First-principles data

SrFe2(P2O7)2(112) slab (P-1), top layer O, then half a plane of O and O; r²SCAN+U; specific surface energy 0.81 J/m^2